O3 on ruthenium(10-15) with a chd precoverage of 1.2 per nm², 1.69 nm² cell, chd: 1,3-cyclohexadiene
functional: RPBE//rev-vdW-DF2
remark: the same calculation in rev-vdW-DF2 missed its lab check on clean surfaces; includes a transfer of charge that depends on the cell, and is probably overstated; an adsorbed state may be short-lived; only a state on top of the layer, and a chemisorbed one may have been missed; it may split as it lands
surface binding energy of the adsorbate, E_b (negative if bound): -0.36 eV

HBr adsorbed on the unterminated zinc blende ZnS(110) surface, non-dissociative adsorption, θ = 0.82 nm⁻²
functional: RPBE-D3//r2SCAN+rVV10
remark: the same calculation in r2SCAN+rVV10 missed its lab check; at best metastable, as a reacted form is lower in r2SCAN+rVV10
adsorption energy, negative when adsorption is favourable: -0.31 eV

Si2H6 adsorbed on Ir(211) precovered with 1.6 acac per nm², 1.82 nm² cell, acac: acetylacetonate
functional: RPBE//rev-vdW-DF2
remark: the same calculation in rev-vdW-DF2 missed its lab check on clean surfaces; it may split as it lands; the layer has a lower arrangement that the search missed
surface binding energy of the adsorbate, E_b (negative if bound): 0.30 eV

Si2Cl6 on bare, buckled-dimer Si0.5Ge0.5(100) with p(2×2) periodicity, non-dissociative adsorption, θ = 0.82 nm⁻²
functional: HSE06-D3//r2SCAN+rVV10
remark: the same calculation in r2SCAN+rVV10 missed its lab check; one random arrangement of the alloy; at best metastable, as a reacted form is lower in r2SCAN+rVV10
adsorption energy, negative when adsorption is favourable: -1.08 eV

Si2Cl6 adsorbed on chlorinated rutile TiO2(110) with 2.6 terminal and 2.6 bridging Cl per nm², non-dissociative adsorption, θ = 0.87 nm⁻²
functional: r2SCAN+rVV10
remark: not checked against measurements; depends on the slab's thickness
adsorption energy, negative when adsorption is favourable: -0.67 eV

B2H6 adsorbed on a free monolayer of WS2, coverage 0.72 per nm², intact
functional: ωB97M-V//r2SCAN+rVV10
remark: not checked against measurements
adsorption energy, negative when adsorption is favourable: -0.27 eV

hydroxylated monoclinic HfO2(001) (7.6 bridging OH per nm²) with adsorbed SiF4, non-dissociative adsorption, θ = 0.95 nm⁻²
functional: HSE06-D3//r2SCAN+rVV10
remark: not checked against measurements
adsorption energy, negative when adsorption is favourable: -1.49 eV

SiMe3Cl adsorbed on hydroxylated α-Al2O3(0001), with 5.1 terminal OH and 5.1 bridging OH per nm², coverage 0.73 per nm², intact
functional: ωB97M-V//r2SCAN+rVV10
remark: not checked against measurements; at best metastable, as a reacted form is lower in r2SCAN+rVV10
adsorption energy, negative when adsorption is favourable: -0.45 eV

Ru(acac)2(CO)2 adsorbed on Ru/Si-terminated CsCl-type RuSi(110), acac: acetylacetonate
functional: RPBE//rev-vdW-DF2
remark: the same calculation in rev-vdW-DF2 missed its lab check
surface binding energy of the adsorbate, E_b (negative if bound): 1.85 eV

MoOCl4 adsorbed on Si-terminated Mo3Si(110) precovered with 5.2 I per nm², supercell area of 1.35 nm²
functional: rev-vdW-DF2
remark: this method missed its lab check on clean surfaces
surface binding energy of the adsorbate, E_b (negative if bound): -2.27 eV

surface-bound HCN on aluminum-terminated NiAl(100)
functional: optB88-vdW//rev-vdW-DF2
remark: the same calculation in rev-vdW-DF2 missed its lab check
surface binding energy of the adsorbate, E_b (negative if bound): -2.52 eV
formation energy relative to CH4(g), NH3(g) and H2(g): 0.58 eV

Mo(acac)3 adsorbed on Mo(110) precovered with 3.4 C2H5 per nm², 1.75 nm² cell, acac: acetylacetonate
functional: RPBE//rev-vdW-DF2
remark: the same calculation in rev-vdW-DF2 missed its lab check on clean surfaces
surface binding energy of the adsorbate, E_b (negative if bound): 2.16 eV
change in adsorption energy relative to the clean surface (positive = weaker binding): 4.15 eV

NiCp(NO) adsorbed on Ni/Si-terminated NiSi(111) precovered with 4.3 I per nm², supercell area of 1.16 nm²
functional: r2SCAN+rVV10//rev-vdW-DF2
remark: the same calculation in rev-vdW-DF2 missed its lab check on clean surfaces; the layer rearranges into a higher form than its reference, and a lower one may exist
surface binding energy of the adsorbate, E_b (negative if bound): -2.40 eV
change in adsorption energy relative to the clean surface (positive = weaker binding): 0.87 eV

Rh(EtCp)(cod) adsorbed on Rh(111) precovered with 5.7 NH per nm², 1.57 nm² cell, cod: 1,5-cyclooctadiene
functional: rev-vdW-DF2
remark: this method missed its lab check on clean surfaces
surface binding energy of the adsorbate, E_b (negative if bound): -1.00 eV

Al(CH3)ClF on Al-terminated ZrAl3(110) with the ZrAl₃-type (D0₂₃) structure
functional: RPBE//rev-vdW-DF2
remark: the same calculation in rev-vdW-DF2 missed its lab check
surface binding energy of the adsorbate, E_b (negative if bound): -1.26 eV
formation energy with Al(s), CH4(g), HCl(g), HF(g) and H2(g) as reference species: -2.92 eV

AlF3 adsorbed on Al-terminated Ni2Al3(10-11)
functional: RPBE//rev-vdW-DF2
remark: the same calculation in rev-vdW-DF2 missed its lab check
surface binding energy of the adsorbate, E_b (negative if bound): -2.05 eV
reaction energy of formation from solid aluminum, gaseous HF and gaseous H2: -5.57 eV

NH3 adsorbed on Al/Cu-terminated η2-CuAl(001) (axes b < c < a)
functional: r2SCAN+rVV10//rev-vdW-DF2
remark: the same calculation in rev-vdW-DF2 missed its lab check
surface binding energy of the adsorbate, E_b (negative if bound): -1.25 eV

InMe3 adsorbed on a free monolayer of MoSe2, non-dissociative adsorption, θ = 0.66 nm⁻²
functional: HSE06-D3//r2SCAN+rVV10
remark: not checked against measurements
adsorption energy, negative when adsorption is favourable: -0.85 eV

nitrogen atom adsorbed on the clean (100) facet of NiO, coverage of 0.73 nm⁻²
functional: HSE06-D3//r2SCAN+rVV10
remark: not checked against measurements; no Hubbard U; a bond of the surface opens
adsorption energy, negative when adsorption is favourable: -2.04 eV
adsorption energy referenced to half a gas-phase N2 molecule: 2.87 eV

cyclo-CH2CH2CH2CH2CH2_ads at the Al/Ru-terminated RuAl(110) surface
functional: optB88-vdW//rev-vdW-DF2
remark: the same calculation in rev-vdW-DF2 missed its lab check
surface binding energy of the adsorbate, E_b (negative if bound): -0.79 eV
formation energy ΔE_f with respect to gaseous CH4 and H2: 2.69 eV

ethanol on bare GaP(110), non-dissociative adsorption, θ = 0.80 nm⁻²
functional: RPBE-D3//r2SCAN+rVV10
remark: the same calculation in r2SCAN+rVV10 missed its lab check
adsorption energy, negative when adsorption is favourable: -0.91 eV

MoBr4 on Si-terminated tetragonal MoSi2(112) with 6.5 CH3 nm⁻² preadsorbed, supercell area of 1.24 nm²
functional: r2SCAN+rVV10//rev-vdW-DF2
remark: the same calculation in rev-vdW-DF2 missed its lab check on clean surfaces; the surface itself rearranges; the layer rearranges into a higher form than its reference, and a lower one may exist; an adsorbed state may be short-lived; the layer has a lower arrangement that the search missed; may include a further rebuilding of the surface
surface binding energy of the adsorbate, E_b (negative if bound): -0.12 eV

HCl adsorbed on silicon-terminated PtSi(011) (lattice axes b < a < c) with a precoverage of 10.1 F per nm², supercell area of 1.58 nm²
functional: r2SCAN+rVV10//rev-vdW-DF2
remark: the same calculation in rev-vdW-DF2 missed its lab check on clean surfaces; the surface itself rearranges; the layer rearranges into a lower form than its reference; an adsorbed state may be short-lived; the layer has a lower arrangement that the search missed; may include a further rebuilding of the surface
surface binding energy of the adsorbate, E_b (negative if bound): -0.16 eV
change in adsorption energy relative to the clean surface (positive = weaker binding): 0.11 eV

Cl2 adsorbed on α-cristobalite SiO2(101) with 4.9 F per nm², coverage 0.61 per nm², intact
functional: ωB97M-V//r2SCAN+rVV10
remark: not checked against measurements
adsorption energy, negative when adsorption is favourable: -0.27 eV

ZrCl4 adsorbed on GaN(10-10) with one OH on each top Ga and one H on each top N, non-dissociative adsorption, θ = 1.01 nm⁻²
functional: ωB97M-V//r2SCAN+rVV10
remark: not checked against measurements
adsorption energy, negative when adsorption is favourable: -2.67 eV

NiCp(NO) adsorbed on Ni-terminated δ-Ni2Si(100) (axes b < a < c) precovered with 7.6 H per nm², supercell area of 1.05 nm²
functional: r2SCAN+rVV10//rev-vdW-DF2
remark: the same calculation in rev-vdW-DF2 missed its lab check on clean surfaces; the layer rearranges into a higher form than its reference, and a lower one may exist
surface binding energy of the adsorbate, E_b (negative if bound): -2.69 eV

RuCpEt(CO)2 adsorbed on bare Cu(111), non-dissociative adsorption, θ = 1.14 nm⁻²
functional: rev-vdW-DF2
remark: the same calculation in r2SCAN+rVV10 missed its lab check
adsorption energy, negative when adsorption is favourable: -0.47 eV

EtSH adsorbed on GaAs(100)-(2×2), ending in As-S pairs, non-dissociative adsorption, θ = 0.78 nm⁻²
functional: rev-vdW-DF2//r2SCAN+rVV10
remark: not checked against measurements
adsorption energy, negative when adsorption is favourable: -0.58 eV

Si(OEt)4 adsorbed on θ-TaN(0001), with a full layer of NH in the places of the next N, non-dissociative adsorption, θ = 1.12 nm⁻²
functional: r2SCAN+rVV10
remark: not checked against measurements; an idealized termination
adsorption energy, negative when adsorption is favourable: -0.96 eV

Ru(EtCp)2 adsorbed on bare wurtzite ZnO(10-10), non-dissociative adsorption, θ = 0.54 nm⁻²
functional: ωB97M-V//r2SCAN+rVV10
remark: not checked against measurements
adsorption energy, negative when adsorption is favourable: -1.45 eV

SiH4 on Co/Si-terminated CoSi(100) + 3.2 Me-amd/nm² precoverage, 1.56 nm² cell, Me-amd: N,N'-dimethylacetamidinate
functional: r2SCAN+rVV10//rev-vdW-DF2
remark: the same calculation in rev-vdW-DF2 missed its lab check on clean surfaces; it may split as it lands; the layer has a lower arrangement that the search missed; the slab's lower magnetic state isn't used
surface binding energy of the adsorbate, E_b (negative if bound): -1.14 eV

CH4 adsorbed on β-Si3N4(0001) bearing 6.0 Si–H bonds and 6.0 NH groups per nm², non-dissociative adsorption, θ = 0.67 nm⁻²
functional: HSE06-D3//r2SCAN+rVV10
remark: not checked against measurements
adsorption energy, negative when adsorption is favourable: -0.20 eV